According to r2SCAN+rVV10, Ir4Fe (space group I4/m, #87) has a bulk modulus of 331 GPa.

According to r²SCAN, Zn2Al2S5 (space group C2) has a bulk modulus of 57 GPa.

According to r²SCAN, La7Ge3 (space group P63mc) has a bulk modulus of 42 GPa.

At the r2SCAN+rVV10 level, Ho4OsGe (space group Pnma) shows a bulk modulus of 81 GPa.

At the GGA-PBEsol level, Ba5Nb5O17 (space group Immm) shows a bulk modulus of 107 GPa.

At the r²SCAN level, Zn3Zr3N (space group Fd-3m, #227) shows a bulk modulus of 139 GPa.

At the r2SCAN+rVV10 level, Al2PbGe2O8 (space group P-3, #147) shows a bulk modulus of 101 GPa.

According to r2SCAN+rVV10, Pt2NaSe3 (space group P6_3mc, #186) has a bulk modulus of 42 GPa.

At the r²SCAN level, CuY5S4 (space group C2/m, #12) shows a bulk modulus of 86 GPa.

According to r²SCAN, Ir2ZnSi (space group Fm-3m) has a bulk modulus of 270 GPa.

At the r²SCAN level, AlCo2Si (space group Fm-3m, #225) shows a bulk modulus of 222 GPa.

At the r²SCAN level, Er6Cu16Al7 (space group Fm-3m) shows a bulk modulus of 106 GPa.

At the r²SCAN level, ZnPt6Sb (space group Fm-3m, #225) shows a bulk modulus of 224 GPa.

According to r²SCAN, Ga2Hf5N3 (space group R-3m) has a bulk modulus of 186 GPa.

According to r2SCAN+rVV10, Ga5Zn3Ca2 (space group Ibam, #72) has a bulk modulus of 68 GPa.

According to r2SCAN+rVV10, BiY2O2 (space group I4/mmm, #139) has a bulk modulus of 79 GPa.

Experiment gives CdSnO3 (phase not stated) a bulk modulus of 185 GPa. At the r2SCAN+rVV10 level, ilmenite cadmium metastannate (space group R-3, #148) shows a bulk modulus of 157 GPa.

According to r2SCAN+U, In11RhMo12O48 (space group Cmmm) has a bulk modulus of 212 GPa.

At the r²SCAN level, Ba2GdInSe5 (space group Cmc21) shows a bulk modulus of 37 GPa.

Measurements on IrTe2 (P-3m1) find a bulk modulus of 126 GPa. At the r2SCAN+rVV10 level, 1T-iridium ditelluride shows a bulk modulus of 64 GPa.

At the r²SCAN level, CsHg2Bi (space group Pnma) shows a bulk modulus of 17 GPa.

At the r2SCAN+U level, orthorhombic holmium orthochromite shows a bulk modulus of 212 GPa.

At the r2SCAN+rVV10 level, Er2SrSe4 (space group Pnma, #62) shows a bulk modulus of 60 GPa.

According to r²SCAN, WYB4 (space group Pbam, #55) has a bulk modulus of 229 GPa.